a near-interface Si vacancy at nitrided SiO2 on the polar faces of 4H-SiC (3.2 Å into the 4H-SiC from interface 1, the Si face, (0001), of 4H-SiC against nitrided SiO2, at a site bonded to 4 C) was studied in TASK (remark: one site in one model; the same calculation in HSE06 missed its lab check), where its effective correlation energy U (charge -2) equals 0.75 eV and its effective correlation energy U (charge -3) equals 0.52 eV.